First-principles data

Task: estimate the r²SCAN result for BrDyMoO4 (P-1, #2).
Answer: formation energy -2.7 eV/atom

Q: What does r²SCAN give for Ni3Bi2S2 (C2/m)?
A: The formation energy is -0.3 eV/atom.

Q: What does r²SCAN give for CuSe5Sr2Ti (Cmc21, #36)?
A: The formation energy is -1.5 eV/atom.

Task: estimate the r²SCAN result for Mg8Pd2Pt (Immm, #71).
Answer: formation energy -0.5 eV/atom

Task: estimate the r²SCAN result for AgCa3Ir (Fmmm, #69).
Answer: formation energy -0.3 eV/atom

Q: What does r²SCAN+U give for AlF6FrNi (Imma, #74)?
A: The formation energy is -3.2 eV/atom.

Q: What does r²SCAN give for Ga4Sc3Zn4 (Immm, #71)?
A: The formation energy is -0.5 eV/atom.

Q: What does r²SCAN give for Rh5Ru (Cmmm, #65)?
A: The formation energy is 0.0 eV/atom.